DFT results

PrNi9Si2 (I41/amd); r²SCAN; mean atomic volume 12.2 A^3/atom
NaAgGeBr4 (Imma); r²SCAN+rVV10; mean atomic volume 28.9 A^3/atom